First-principles data

r2SCAN meta-GGA gives MgZr3N (No. 47) (under 8 GPa) a lowest zone-centre optic mode frequency (negative when imaginary) of 137.8 1/cm.
DFT (PBEsol) gives wolframite-type ScTaO4 (No. 13) a lowest zone-centre optic mode frequency (negative when imaginary) of 112.7 1/cm.